crystal	space group	system	theory	result
CrBaS₂	P4/nmm, no. 129	spins up-up-down-down	mBEEF	largest atomic spin magnetic moment 3.607 μ_B; total energy with respect to the solution started from parallel spins 41.18 meV per Cr atom
Pb₂Cd₅Se₇	R3m, no. 160	-	PET-MAD-S 1.6 (machine-learned potential)	formation energy per atom -0.66 eV per atom